the Au-In-Sn compound AuInSn (F-43m) was studied in PET-OMAD-S (machine-learned potential), where its isotropic shear modulus μ (Hill approximation) equals 7.18 GPa, its E_VRH equals 20.81 GPa, its single-crystal elastic constant C11 equals 81.28 GPa, its single-crystal elastic constant C12 equals 60.35 GPa, its single-crystal elastic constant C44 equals 5.56 GPa and its Hill-averaged Poisson ratio equals 0.449. Within GAM, Sc3CoAl3Ge2 (scandium cobalt aluminum germanide) (P-62m) is found to have a formation energy of -0.5 eV/atom.